crystal, space group, system, theory, remark, top optical phonon [cm-1]
SrCa2Ga4, Immm, -, HSE06, "doubtful: differences from other cells or methods may come from unequal k-meshes, smearings or other settings; without LO-TO splitting", 214
intermetallic VCo₃Ga₄, P4/mmm, -, PBEsol, without LO-TO splitting, 279
intermetallic Sc₂HfCu, P4/mmm, -, HSE06, without LO-TO splitting, 181
At3 Ga2, I4₁/amd, +1.5% biaxial strain in the (110) plane, LDA, without LO-TO splitting, 128
molybdenum nitride (Mo₂N), R-3m, at 8 GPa, PET-OMat-S (machine-learned potential), without LO-TO splitting, 579
V2MoRu, Fm-3m, -, HSE06, without LO-TO splitting, 262
ordered CdS₀.₅Te₀.₅, Pmn2₁, at 2 GPa, PET-OMAD-S (machine-learned potential), without LO-TO splitting, 286
HgCN2, P21/c, -1.5% biaxial strain in the (010) plane, r2SCAN+rVV10, without LO-TO splitting, 2099